- Ga4N3As in Cm: HISS density of states N(E) averaged over approximately E_F ± 0.4 eV 0.028 states/eV per atom
- TiMo3C2N2 in P3m1, neutral Mo vacancy (V_Mo) (site 3 of 3), calculated in a cell of 32 atoms: DFT-HSE06 density of states N(E) averaged over approximately E_F ± 0.4 eV 0.222 states/eV per atom, spin polarisation in the vicinity of the Fermi level 1.17 %, net spin magnetization integrated over the cell 3.466 Bohr magnetons, highest spin magnetic moment among all atomic sites 0.464 Bohr magnetons
- Mg5Pt20Zn13Sn2 in C2/m, middle pair: DFT-HSE06 density of states N(E) averaged over approximately E_F ± 0.4 eV 0.182 states/eV per atom
- HfTiZn2 in Fm-3m, Hg at the Zn position (Hg_Zn), 1/16 substitution: DFT-r2SCAN density of states N(E) averaged over approximately E_F ± 0.4 eV 0.571 states/eV per atom
- CaIrPtSi2 in P4/nmm, neutral Pt-on-Ir antisite defect (Pt_Ir), calculated in a cell of 30 atoms: DFT-r2SCAN density of states N(E) averaged over approximately E_F ± 0.4 eV 0.330 states/eV per atom
- HfCrAs in P31m, Fe substituting for Cr, 1 in 9: AM05 density of states N(E) averaged over approximately E_F ± 0.4 eV 0.686 states/eV per atom, spin polarisation in the vicinity of the Fermi level 0.85 %, net spin magnetization integrated over the cell 0.716 Bohr magnetons, highest spin magnetic moment among all atomic sites 1.124 Bohr magnetons
- keithconnite (Pd20Te7), Ni at the Pd position (Ni_Pd) (site 3 of 4), 1/20 substitution: DFT-r2SCAN density of states N(E) averaged over approximately E_F ± 0.4 eV 0.450 states/eV per atom
- TaSn2S4Se2 in C2/m, neutral Ta-on-Sn antisite defect (Ta_Sn), calculated in a cell of 27 atoms: HSE06+D3(BJ) density of states N(E) averaged over approximately E_F ± 0.4 eV 0.244 states/eV per atom
- D019 WCo3 in P63/mmc, Nb at the W position (Nb_W), 1/6 substitution: DFT-r2SCAN density of states N(E) averaged over approximately E_F ± 0.4 eV 0.593 states/eV per atom, spin polarisation in the vicinity of the Fermi level -4.38 %, net spin magnetization integrated over the cell 8.668 Bohr magnetons, highest spin magnetic moment among all atomic sites 0.683 Bohr magnetons
- Ba2Mg4Sn3Bi in P-4m2, neutral Bi-on-Ba antisite defect (Bi_Ba), calculated in a cell of 30 atoms: DFT-HSE06 (remark: doubtful) density of states N(E) averaged over approximately E_F ± 0.4 eV 0.206 states/eV per atom
- YSc2Pd4Zn in R-3m, La at the Y position (La_Y), 1/4 substitution: DFT-PBEsol density of states N(E) averaged over approximately E_F ± 0.4 eV 0.621 states/eV per atom
- SnSi7 in P21/m: GFN1-xTB (tight binding) density of states N(E) averaged over approximately E_F ± 0.4 eV 0.154 states/eV per atom